Au5Co (space group C2/m, monoclinic); PET-OMat-S (machine-learned potential) (remark: without LO-TO splitting); top optical phonon 180 cm-1
Ag4SiCS6 (space group Pm); DFT (PBEsol); onset of strong absorption (10 per μm) 1.704 eV; reflectance at 589 nm 31.22 %; refractive index at 589 nm 3.390; extinction coefficient at 589 nm 0.665; refractive index at 193 nm 1.839; extinction coefficient at 193 nm 1.502
AuAlSe2 (space group R-3m); r²SCAN+SOC; hole mass (harmonic mean over directions) 0.521 m_e
Ni7Ta (space group Fm-3m, cubic); DFT (PBEsol); energy of formation -0.1 eV/atom